Compound	Functional	Remark	Thermochemical threshold energy at 0 K [eV]
the gas-phase dissociative electron attachment e⁻ + NbS2 → NbS + S⁻	ωB97M-V//ωB97X-D3(BJ)	not checked against measurements	2.75
gas-phase dissociative electron attachment e⁻ + TiPhCl3 → TiPhCl2 + Cl⁻	ωB97M-V//ωB97X-D3(BJ)	not checked against measurements	0.39